Computed values

Compound	Case	Method	Remark	Oxygen interstitial migration energy in the [-111] direction [eV]	Oxygen interstitial migration energy in the [1-12] direction [eV]
oxygen interfacial diffusion at the coincidence-lattice interface of W(110) against N-terminated TiN(111)	14:13 surface unit cells, twist angle 0.8°, in-plane strain in TiN of 0.8% and -2.2%	r2SCAN meta-GGA	this method missed its lab check; an idealized interface	1.73	1.73
O diffusion along the coincidence interface of Mo(110) with N-terminated wurtzite AlN(000-1)	6:5 surface unit cells, twist angle 19.5°, in-plane strain in AlN of 1.4% and -0.6%	RPBE	the same calculation in r2SCAN missed its lab check; an idealized interface	1.73	1.73